In$_2$SSe$_2$ (P$\bar{3}$m1) (-2% biaxial strain in the (0001) plane) was studied in PET-OMat-S+D3(BJ) (machine-learned potential), where its total energy per atom referenced to zero strain equals 7.540 meV/atom and its mean in-plane stress (negative in compression) equals -2.672 GPa.
silicon dioxide (P6$_5$22) (+1.5% uniaxial strain along [0001]) was studied in non-SCC DFTB (tight binding), where its total energy per atom referenced to zero strain equals 1.110 meV/atom and its σ$_{uniaxial}$ (tensile > 0) equals 1.405 GPa.
Within PET-MAD-S 1.6 (machine-learned potential), FeNiB$_2$ (Pmc2$_1$) (+1.5% biaxial strain in the (001) plane) is found to have a total energy per atom referenced to zero strain of 5.032 meV/atom and a mean in-plane stress (negative in compression) of 6.771 GPa.
Cd2Hg2SeTe3 (R3m) (-0.75% biaxial strain in the (0001) plane) was studied in r2SCAN meta-GGA, where its total energy per atom referenced to zero strain equals 0.871 meV/atom and its mean in-plane stress (negative in compression) equals -0.555 GPa.
Within PET-OMat-S (machine-learned potential), MnP-type platinum monosilicide (-4.5% biaxial strain in the (001) plane) is found to have a total energy per atom referenced to zero strain of 56.15 meV/atom and a mean in-plane stress (negative in compression) of -12.36 GPa.
graphite (carbon) (P6$_3$/mmc) (+0.5% biaxial strain in the (0001) plane) was studied in r2SCAN+rVV10, where its total energy per atom referenced to zero strain equals 1.422 meV/atom and its mean in-plane stress (negative in compression) equals 6.345 GPa.
Within GFN1-xTB (tight binding), In$_5$P$_4$Sb (R3m) (+1% biaxial strain in the (11-20) plane) is found to have a total energy per atom referenced to zero strain of 1.302 meV/atom and a mean in-plane stress (negative in compression) of 0.999 GPa.
Within PET-OMAD-S (machine-learned potential), a sheet of Ga2SeS (-1% biaxial strain in its plane) is found to have a total energy per atom referenced to zero strain of 1.762 meV/atom and a mean normal membrane stress (tension positive) of -1.000 N/m.
AlBNP (P$\bar{6}$m2) (+2% biaxial strain in the (0001) plane, other dimensions held) was studied in PET-OMat-S+D3(BJ) (machine-learned potential), where its total energy per atom referenced to zero strain equals 20.43 meV/atom and its mean in-plane stress (negative in compression) equals 10.98 GPa.
Within DFT (PBE), La2YLuO6 (P3m1) (+1.5% uniaxial strain along [11-20]) is found to have a total energy per atom referenced to zero strain of 0.318 meV/atom and a σ$_{uniaxial}$ (tensile > 0) of 0.514 GPa.
M'-yttrium orthotantalate (+1% biaxial strain in the (010) plane) was studied in PET-OMat-S (machine-learned potential), where its total energy per atom referenced to zero strain equals 2.540 meV/atom and its mean in-plane stress (negative in compression) equals 3.173 GPa.
Within PET-OMat-S (machine-learned potential), tetragonal BaSrHf2O6 (P4/mmm) (ε_biax = +3% in the (001) plane, all other strains zero) is found to have a total energy per atom referenced to zero strain of 29.51 meV/atom and a mean in-plane stress (negative in compression) of 10.02 GPa.
SnSiGe2 (P-4m2) (+2% biaxial strain in the (001) plane, other dimensions held) was studied in PET-MAD-S 1.6 (machine-learned potential), where its total energy per atom referenced to zero strain equals 8.548 meV/atom and its mean in-plane stress (negative in compression) equals 2.610 GPa.
W$_2$Mo (Cmme) (+1.2% biaxial strain in the (001) plane) was studied in PET-MAD-S 1.6 (machine-learned potential), where its total energy per atom referenced to zero strain equals 5.447 meV/atom and its mean in-plane stress (negative in compression) equals 4.550 GPa.
Within DFT (PBE), Sc$_2$InAl$_2$N$_5$ (R$\bar{3}$m) (+4.5% shear strain between [11-20] and [1-100]) is found to have a total energy per atom referenced to zero strain of 9.481 meV/atom and a shear stress τ of 6.360 GPa.
Within DFT (PBEsol), PbSn4S5 (I4/mmm) (+2% uniaxial strain along [110]) is found to have a total energy per atom referenced to zero strain of 4.058 meV/atom and a σ$_{uniaxial}$ (tensile > 0) of 2.658 GPa.
Within DFT (PBEsol), HfTi$_3$O$_8$ (Cm) (+2.4% biaxial strain in the (001) plane) (remark: doubtful) is found to have a total energy per atom referenced to zero strain of 12.40 meV/atom.
bronze-phase titania (-2% uniaxial strain along [010]) was studied in Buckingham (force field), where its total energy per atom referenced to zero strain equals 4.602 meV/atom and its σ$_{uniaxial}$ (tensile > 0) equals -6.229 GPa.
In$_2$TeSe (Cm) (-1.6% uniaxial strain along [100]) was studied in PBE+D4, where its total energy per atom referenced to zero strain equals 1.241 meV/atom and its σ$_{uniaxial}$ (tensile > 0) equals -0.769 GPa.
Within DFT (PBEsol), corundum-type indium sesquioxide (+1.5% uniaxial strain along [0001]) is found to have a total energy per atom referenced to zero strain of 1.259 meV/atom and a σ$_{uniaxial}$ (tensile > 0) of 2.274 GPa.
GeSi3O8 (Cmmm) (+2.4% biaxial strain in the (001) plane) was studied in SevenNet-0 (machine-learned potential), where its total energy per atom referenced to zero strain equals 12.40 meV/atom and its mean in-plane stress (negative in compression) equals 9.199 GPa.
Within PET-OMat-S (machine-learned potential), VFeCoGe (F$\bar{4}$3m) (-2.25% uniaxial strain along [111], other dimensions held) is found to have a total energy per atom referenced to zero strain of 6.924 meV/atom and a σ$_{uniaxial}$ (tensile > 0) of -8.560 GPa.
Within PET-MAD-S 1.6+D3(BJ) (machine-learned potential), Mo$_2$S$_3$Se (C2/m) (+1.6% biaxial strain in the (100) plane) is found to have a total energy per atom referenced to zero strain of 6.988 meV/atom and a mean in-plane stress (negative in compression) of 3.655 GPa.
Within r2SCAN+D3(BJ), In$_4$GaAlP$_6$ (Cm) (+2.25% shear strain between [001] and [010]) is found to have a total energy per atom referenced to zero strain of 0.980 meV/atom and a shear stress τ of 0.593 GPa.
iron palladium (R$\bar{3}$m) (-3% biaxial strain in the (0001) plane) was studied in MACE-MPA-0 (machine-learned potential), where its total energy per atom referenced to zero strain equals 30.72 meV/atom and its mean in-plane stress (negative in compression) equals -12.62 GPa.
Within PET-OMat-S (machine-learned potential), Li2TaNbO6 (R3) (-1% uniaxial strain along [0001]) is found to have a total energy per atom referenced to zero strain of 0.656 meV/atom and a σ$_{uniaxial}$ (tensile > 0) of -1.949 GPa.
Within GFN1-xTB (tight binding), Ti3HfCN3 (R3m) (+2% biaxial strain in the (0001) plane, other dimensions held) is found to have a total energy per atom referenced to zero strain of 13.52 meV/atom and a mean in-plane stress (negative in compression) of 9.004 GPa.
Within PET-OMat-S (machine-learned potential), RbAgCuBr$_4$ (P4$_2$/mmc) (+2% biaxial strain in the (100) plane) is found to have a total energy per atom referenced to zero strain of 2.106 meV/atom and a mean in-plane stress (negative in compression) of 0.444 GPa.
Within DFT (PBEsol), In$_4$PAs$_3$ (R3m) (-2.4% uniaxial strain along [11-20]) is found to have a total energy per atom referenced to zero strain of 3.876 meV/atom and a σ$_{uniaxial}$ (tensile > 0) of -1.897 GPa.
TaNb$_2$VO$_{10}$ (Pm) (-2.25% biaxial strain in the (001) plane, other dimensions held) was studied in PET-OMat-S+D3(BJ) (machine-learned potential), where its total energy per atom referenced to zero strain equals 15.19 meV/atom and its mean in-plane stress (negative in compression) equals -8.450 GPa.
Au3PdSn4 (P2/m) (+2% uniaxial strain along [100]) was studied in PET-OMat-S (machine-learned potential), where its total energy per atom referenced to zero strain equals 2.223 meV/atom and its σ$_{uniaxial}$ (tensile > 0) equals 1.470 GPa.
Within PBE+D3(BJ), hcp Ag (P63/mmc) (+3% biaxial strain in the (0001) plane) (remark: doubtful) is found to have a total energy per atom referenced to zero strain of 16.41 meV/atom.